Calculated properties

In2BiTe (P4/mmm, tetragonal) was studied in HSE06, where its average volume per atom equals 30.1 Å³/atom.